Simulation summary

Calculations on the reaction Si-H* + MoF6 → Si-F* + MoHF5 on H-terminated Si0.5Ge0.5(100)-(2×1) (one H per dimer atom) (1.22 nm² cell) with r2SCAN+rVV10 (remark: one random arrangement of the alloy) yield a d_TS(Si–F) of the bond formed in the reaction of 2.14 Å, a d_TS(Mo–H) of the bond formed in the reaction of 1.90 Å, a d_TS(Si–H) of the bond cleaved in the reaction of 1.57 Å, a d_TS(Mo–F) of the bond cleaved in the reaction of 2.01 Å, a lower bound for the imaginary normal-mode frequency of the first-order saddle point of 163 cm^-1 and a zero-point energy correction to the transition-state energy relative to the separated reactants of 0.03 eV.